First-principles data

ωB97M-V//r2SCAN+rVV10 run on AlMe3 adsorbed on hydroxylated wurtzite ZnO(0001), with 5.6 bridging OH per nm², associative (non-dissociative) adsorption at 0.92 nm⁻² (remark: not checked against measurements; partly dissociated, with a bond stretched by over 18%; the slab has an unscreened polarization field; counts from the monomer, though the vapour can be largely dimers; at best metastable, as a reacted form is lower in r2SCAN+rVV10; a bond of the surface opens) finished: adsorption energy (negative if bound) = -2.26 eV
rev-vdW-DF2 run on TiCl4 adsorbed on TiN(111) terminated by a complete F layer on the sites of the next N layer, associative (non-dissociative) adsorption at 1.08 nm⁻² (remark: not checked against measurements; an idealized termination) finished: adsorption energy (negative if bound) = -0.33 eV
vdW-DF2 run on clean Si-Co-Si trilayer-terminated CoSi2(111) with adsorbed MoCl5, associative (non-dissociative) adsorption at 0.91 nm⁻² (remark: not checked against measurements; at best metastable, as a reacted form is lower in r2SCAN+rVV10) finished: adsorption energy (negative if bound) = -1.45 eV
RPBE-D3//r2SCAN+rVV10 run on dicobalt hexacarbonyl tert-butylacetylene adsorbed on α-cristobalite SiO2(101) with 4.9 single silanols per nm², associative (non-dissociative) adsorption at 0.61 nm⁻² (remark: the same calculation in r2SCAN+rVV10 missed its lab check) finished: adsorption energy (negative if bound) = -0.75 eV
RPA@PBEsol//r2SCAN+rVV10 run on HCl on amorphous HfO2 with 6.7 OH/nm², associative (non-dissociative) adsorption at 0.84 nm⁻² (remark: not checked against measurements; one small patch, and a learned potential made the glass; at best metastable, as a reacted form is lower in r2SCAN+rVV10) finished: adsorption energy (negative if bound) = -0.33 eV
vdW-DF2 run on SiCl2 adsorbed on the clean Ir(111) surface, associative (non-dissociative) adsorption at 0.98 nm⁻² (remark: the same calculation in r2SCAN+rVV10 missed its lab check; at best metastable, as a reacted form is lower in r2SCAN+rVV10) finished: adsorption energy (negative if bound) = -2.46 eV
RPBE//rev-vdW-DF2 run on Cl-precovered Mo(110) (8.9 Cl per nm²) with adsorbed H2, in-plane cell area 1.12 nm² (remark: the same calculation in rev-vdW-DF2 missed its lab check on clean surfaces) finished: adsorption energy (negative if bound) = 0.05 eV
RPBE-D3//r2SCAN+rVV10 run on MeOH adsorbed on amorphous Al2O3 with 7.2 OH per nm², coverage 0.90 per nm², intact (remark: not checked against measurements; one small patch, and a learned potential made the glass; the surface is metastable, as it has a lower form) finished: adsorption energy (negative if bound) = -0.90 eV